DFT results

[r2SCAN] MnSc4AlNb6O24 (space group P-1): maximum on-site magnetic moment = 3.24 μB, volume magnetization μ_0M = 0.00 T, lowest energy among non-FM spin configurations, referenced to FM = -17.3 meV per magnetic atom
[r²SCAN with independent particles and HSE06's gap, at long wavelengths] CaCdBe(SO4)F4 (space group I-4m2, #119), gap: HSE06, wavelength: 589, thickness: 500: static refractive index in the independent-particle approximation = 1.55, Δn(ω→0) in the IPA = 0.043